{"compound": "oxygen adatom defect on an unsupported 2H-MoS₂ monolayer with 4% in-plane biaxial tensile strain", "method": "r²SCAN+rVV10", "equilibrium charge state at midgap [e]": 0.00}